DFT results

At the LAK on r²SCAN geometries level, an O atom (bonded to 1 In, 1 Ga and 1 Zn; 3.80 Å from the defect) at an O vacancy holding one H (charge +1; as H on metal; the missing O was bonded to 2 In and 2 Zn; nearest metals Zn at 1.9 Å, In at 2.0 Å, In at 2.4 Å, Zn at 2.5 Å and Zn at 3.8 Å) in amorphous InGaZnO4 (remark: such values missed their lab check; a learned potential made the glass) shows a quadrupole coupling C_Q of ¹⁷O of 4.53 MHz.